Calculated properties

monoclinic Li5US5 (space group C2/m, #12) / r2SCAN meta-GGA / volume per atom 20.0 Å³/atom
monoclinic Rb5ErBr8 (space group C2/m, #12) / HSE06 hybrid DFT (remark: 4f levels left out) / calculated VBM–CBM gap 5.15 eV
SbI4 (space group P-43m) / r²SCAN+rVV10 / volume per atom 42.8 Å³/atom
(111) tetragonal RuOs2Al2Ge3 surface (space group P-4n2, #118) / r2SCAN meta-GGA / surface energy 2.13 J/m2